{"compound": "CdSiCS", "space_group": "P3m1", "method": "PBE", "min. optical phonon freq. at Γ (imag. as negative) [cm-1]": 82.40}